## HfZr2Ru3(10-10) surface (space group P-3m1, no. 164), 11.8 Å film
r2SCAN results
work function Φ: 3.38 eV

## RhPd5(0 1 0) surface (space group Cmmm, no. 65), 11.6 Å film
WC results
work function Φ: 5.06 eV